| Compound | Case | Theory | Remark | C_Q(¹⁷O) [MHz] |
|---|---|---|---|---|
| amorphous InGaZnO₄ generated with a cooling rate of 3 K/ps | O atom (bonded to 1 In, 1 Ga and 1 Zn at 1.85 to 2.08 Å), melt-quench model no. 7, without defects | HSE06 on r2SCAN geometries | such values missed their lab check; a learned potential made the glass | 3.92 |